Calculated properties

tetragonal K4CoO4 in P4_2/nmc, at T = 300 K / r2SCAN+U / lattice thermal conductivity κL in the a direction 1.5 W/m-K / κL,b 1.5 W/m-K / κ_lat (c axis) 1.5 W/m-K
orthorhombic Sc2Te in Pnma / r2SCAN / one-dimensional r.m.s. amplitude of vibration of scandium atoms at 298 K 0.092 Å / one-dimensional r.m.s. amplitude of vibration of tellurium atoms at 298 K 0.083 Å
orthorhombic Cs2AgVS4 in Fddd / r2SCAN+rVV10 and r2SCAN / frequency ω of the strongest infrared-active mode 450 cm^-1 / intensity of the strongest IR band 547 km/mol / sum of IR intensities 1325 km/mol / highest infrared-active longitudinal optical mode frequency 479 cm^-1
orthorhombic YZnInSe3 in Cmcm, hole carriers / r2SCAN with spin–orbit coupling / thermoelectric power at 900 K and a carrier density of 1e+18 cm⁻³ 639 μV/K / thermoelectric power at 900 K and a carrier density of 1e+19 cm⁻³ 441 μV/K / thermoelectric power at 900 K and a carrier density of 1e+20 cm⁻³ 246 μV/K / thermoelectric power at 900 K and a carrier density of 1e+21 cm⁻³ 84 μV/K
BiO(IO3) in Pca21 / r2SCAN+rVV10 and r2SCAN / maximum thickness-shear electromechanical coupling coefficient k² 13.7 % / maximum e31,f 0.85 C/m2 / largest piezoelectric energy harvesting (PEH) figure of merit 3.3 GPa
hexagonal WSe2 (tungsten diselenide) in P-6m2, hole carriers / HSE06 with spin–orbit coupling / thermoelectric power at 900 K and a carrier density of 1e+18 cm⁻³ 654 μV/K / thermoelectric power at 900 K and a carrier density of 1e+19 cm⁻³ 457 μV/K / thermoelectric power at 900 K and a carrier density of 1e+20 cm⁻³ 261 μV/K / thermoelectric power at 900 K and a carrier density of 1e+21 cm⁻³ 92 μV/K
monoclinic YScO2(O2) in Cm / r2SCAN (remark: signs depend on the cell's orientation) / d11 5.5 pC/N / d12 -5.6 pC/N / d13 0.6 pC/N / d15 5.1 pC/N / d24 -0.7 pC/N / d26 -4.5 pC/N
trigonal ordered Ge0.5Si0.5O2 in P3_121 / r2SCAN / (s11 + s12) at T = 0 K 11.8 1/TPa / S13 at 0 K -2.35 1/TPa / S33 at 0 K 9.99 1/TPa
rhombohedral Ba2La2ZnW2O12 in R-3, at T = 300 K / r2SCAN / wavenumber below which vibrational modes carry 50% of the heat current 50 cm^-1 / wavenumber below which vibrational modes carry 90% of the heat current 191 cm^-1
triclinic CaCo3V4O12 in P1 / r2SCAN+U / calcium phonon band centre 182 cm^-1 / cobalt phonon band centre 183 cm^-1 / vanadium phonon band centre 304 cm^-1 / oxygen phonon band centre 428 cm^-1
triclinic MgIn2VO6 in P1 / r2SCAN+U / maximum phonon frequency 743 cm^-1 / maximum ωLO(Γ) 743 cm^-1 / arithmetic mean of the phonon frequencies 359 cm^-1 / Debye temp. (from avg. phonon frequency) 689 K / largest gap in the vibrational density of states (VDOS) 31 cm^-1 / vibrational zero-point energy 66.8 meV/atom
monoclinic Hg2As3Br in C2/c / r2SCAN with spin–orbit coupling (remark: The undoped crystal's own electrons and holes change the coefficient by 10 μV/K or more up to 10¹⁸ per cm³ at 900 K, and the second set's often at heavier doping and lower temperature too. Those values hang on the gap, and on giving electrons and holes the same relaxation time. r2SCAN usually makes a gap too narrow. HSE06 gives these bands a gap of 1.45 eV) / S (undoped, 600 K) -388 μV/K / S (undoped, 900 K) -280 μV/K
orthorhombic ordered BaTe0.2Se0.8 in Immm, electrons as charge carriers / HSE06 with spin–orbit coupling / largest ratio of power factor to scattering time at 300 K 9.2 ×10¹⁰ W/(m K² s) / largest ratio of power factor to scattering time at 600 K 27 ×10¹⁰ W/(m K² s) / largest ratio of power factor to scattering time at 900 K 50 ×10¹⁰ W/(m K² s)
monoclinic Ba2YAg5Se6 in C2/m, at T = 300 K / r2SCAN+rVV10 / median heat-carrier MFP 8.0 nm / v_median of heat-carrying phonons 1.5 km s⁻¹ / median τph (heat carriers) 4.8 ps
monoclinic InSbSe in Pm / r2SCAN+rVV10 / average on-site force constant of In 126 N/m / average on-site force constant of Sb 111 N/m / average on-site force constant of Se 110 N/m
rhombohedral La4Ce3YN8 in R-3m / r2SCAN / one-dimensional r.m.s. amplitude of vibration of lanthanum atoms at 0 K 0.033 Å / one-dimensional r.m.s. amplitude of vibration of cerium atoms at 0 K 0.032 Å / one-dimensional r.m.s. amplitude of vibration of yttrium atoms at 0 K 0.036 Å / one-dimensional r.m.s. amplitude of vibration of nitrogen atoms at 0 K 0.067 Å